{"formula": "CaZnSi", "sg": "P63/mmc", "case": "neutral Si vacancy, 54-atom cell, from the pure elements", "xc": "hybrid DFT (HSE06)", "remark": "doubtful: it includes the strain energy of another functional's geometry", "ΔE_f [eV]": 2.46}
{"formula": "Pd2Sn4Sb", "sg": "R-3m", "case": "neutral Sn vacancy (4-fold site), 28-atom cell", "xc": "DFT (PBEsol)", "N(E) within ~0.4 eV of E_F [states/eV per atom]": 0.451}
{"formula": "Ag2Zn2TeO6", "sg": "#12", "xc": "r2SCAN+rVV10", "calculated band gap [eV]": 1.04}
{"formula": "HfZr5FeAs2", "sg": "Amm2", "xc": "DFT (PBEsol)", "N(E) within ~0.4 eV of E_F [states/eV per atom]": 0.865, "shear modulus (VRH average) [GPa]": 66.55, "Hill-averaged Young's modulus [GPa]": 171.8, "maximum zone-centre phonon frequency ω_max of the modelled cell [cm⁻¹]": 231.1, "excess enthalpy over a mechanical mixture of P-62m Zr6FeAs2 and P-62m Hf6FeAs2 [meV/atom]": 12.27, "ν_H": 0.290}
{"formula": "kesterite Cu2ZnGeS4", "sg": "#82", "case": "Ta_Ge, 1 out of 4", "xc": "DFT (LDA)", "remark": "doubtful: the moment doesn't fit the electron count, so bands are partly filled on this k-mesh", "calculated largest eigenvalue gap in the neighborhood of the Fermi level [eV]": 0.818, "calculated energy separation between the highest filled and lowest empty states [eV]": 0.000, "expt.": "undoped Cu2ZnGeS4 (kesterite, I-4): band gap 1.85 eV (direct)"}
{"formula": "ScPd5In2", "sg": "#139", "xc": "DFT (r2SCAN)", "lattice constant a [Å]": 4.185, "unit-cell parameter c [Å]": 15.14}
{"formula": "ordered Mg0.5Cd0.5Te", "sg": "#12", "xc": "DFT (r2SCAN)", "lattice constant a [Å]": 14.13, "b [Å]": 4.252, "unit-cell parameter c [Å]": 7.386}
{"formula": "GaAl4P4As", "sg": "#44", "case": "(100) slab, 7.8 Å slab", "xc": "DFT (r2SCAN)", "ionization potential [eV]": 5.86}
{"formula": "VCo4Al5", "sg": "#123", "case": "(101) slab, 8.3 Å slab", "xc": "PET-OMat-S (machine-learned potential)", "surface formation energy [J/m^2]": 2.53}
{"formula": "Rb2RuI6", "sg": "#225", "case": "(111) slab, 19.1 Å slab", "xc": "DFT (PBEsol)", "magnetic moment per atom [Bohr magnetons per atom]": 0.22}
{"formula": "tilasite (CaMgAsO4F)", "case": "Na_Ca, 1 out of 4", "xc": "DFT (PBEsol)", "ΔE_sub [eV]": 5.46}
{"formula": "WO2Cl2", "sg": "#9", "case": "2D sheet, 2 layers thick", "xc": "rVV10", "ionization potential [eV]": 8.09}
{"formula": "Cd6S5Se", "sg": "#10", "case": "Te_Se, 1 out of 4", "xc": "HISS", "calculated largest eigenvalue gap in the neighborhood of the Fermi level [eV]": 0.960, "calculated energy separation between the highest filled and lowest empty states [eV]": 0.960}
{"formula": "MgY3C", "sg": "#221", "case": "V_Mg (q = 0), 40-atom host supercell, chemical potentials taken from the elemental phases", "xc": "PET-MAD-S 1.6 (machine-learned potential)", "ΔE_f [eV]": 1.64}
{"formula": "Fe2Co5Ge", "sg": "#55", "xc": "MACE-MPA-0 (machine-learned potential)", "shear modulus (VRH average) [GPa]": 65.32, "Hill-averaged Young's modulus [GPa]": 175.7, "ν_H": 0.345, "isotropic aggregate V_P [km s⁻¹]": 5.659, "transverse wave speed c_T in a polycrystalline solid [km s⁻¹]": 2.752, "Θ_D (elastic) [K]": 407.5}
{"formula": "Cu2GeSTe2", "sg": "#44", "xc": "r2SCAN+SOC", "N(E) within ~0.2 eV of E_F [states/eV per atom]": 0.233}
{"formula": "1T-TaS2", "case": "Pt_Ta, 1 out of 9", "xc": "rVV10", "ΔE_sub [eV]": 2.72}
{"formula": "In2GaAl3N6", "sg": "#6", "xc": "WC", "calculated largest eigenvalue gap in the neighborhood of the Fermi level [eV]": 1.346, "calculated energy separation between the highest filled and lowest empty states [eV]": 1.346}
{"formula": "Cd2ZnSe3", "sg": "#156", "case": "(11-20) slab, 8.4 Å slab", "xc": "r2SCAN+rVV10", "ionization potential [eV]": 6.01}
{"formula": "Fe2Al3Si", "sg": "Fd-3m", "case": "Ge substituting for Al, 1 in 12", "xc": "DFT (r2SCAN)", "lattice constant a [Å]": 10.68, "mean distance between the dopant and its 14 nearest neighbours [Å]": 2.770, "lattice volume change on a per-atom basis [%]": 0.238}
{"formula": "AgZn2GaSe4", "sg": "#6", "xc": "HISS", "calculated largest eigenvalue gap in the neighborhood of the Fermi level [eV]": 0.957, "calculated energy separation between the highest filled and lowest empty states [eV]": 0.957}
{"formula": "Zr5Te4", "sg": "#87", "case": "Cl_Te, 1 out of 12", "xc": "r2SCAN+SOC", "N(E) within ~0.4 eV of E_F [states/eV per atom]": 0.601}
{"formula": "HfTaSnSe6", "sg": "#8", "case": "V_Se (q = 0) (next to 2 Hf and 1 Ta), cell size N_atoms = 27", "xc": "r2SCAN+D3(BJ)", "N(E) within ~0.4 eV of E_F [states/eV per atom]": 0.226}
{"formula": "CsSnBi", "sg": "#186", "case": "(10-10) slab, 15.8 Å slab", "xc": "PET-MAD-S 1.6 (machine-learned potential)", "surface formation energy [J/m^2]": 0.42}
{"formula": "TaAsO5", "case": "(100) film, about 10 Å thick (on the ordered crystal's own axes), with S for the outermost O", "xc": "DFT (PBEsol)", "ionization potential [eV]": 6.21}
{"formula": "Ag2CuSiS4", "sg": "#82", "case": "Sb_Si, 1 out of 4", "xc": "DFT (r2SCAN)", "N(E) within ~0.4 eV of E_F [states/eV per atom]": 0.543}
{"formula": "La4Pd4Zn3Sn", "sg": "Pm", "xc": "r2SCAN+SOC", "N(E) within ~0.4 eV of E_F [states/eV per atom]": 0.526}
{"formula": "CdMg2ZnTe4", "sg": "#25", "xc": "hybrid DFT (HSE06)", "electron effective mass m* [m_e]": 0.15}
{"formula": "Ta9VMo6", "sg": "#8", "case": "distant pair", "xc": "DFT (r2SCAN)", "N(E) within ~0.4 eV of E_F [states/eV per atom]": 0.887, "pair interaction energy E_int (negative values indicate attraction) [eV]": -0.084}
{"formula": "ZrIr7", "sg": "#225", "case": "H_i (q = 0), supercell size: 32 atoms, chemical potential limit: Ir-rich", "xc": "DFT (PBEsol)", "ΔE_f [eV]": 0.51}
{"formula": "SrAuAs", "sg": "P63/mmc", "case": "Se substituting for As, 1 in 8", "xc": "DFT (PBEsol)", "ΔE_sub [eV]": 0.08}
{"formula": "Mg4RhNi", "sg": "#97", "xc": "r2SCAN+rVV10", "E_f [eV/atom]": -0.23}